CuClI (space group C2/m), sheet, 2 layers by rev-vdW-DF2 (remark: doubtful) => vacuum work function 5.89 eV
rhombohedral MoW3Ta3(11-20) surface (space group R3m), 9.0 Å thick by r2SCAN meta-GGA => E_surf 3.04 J/m2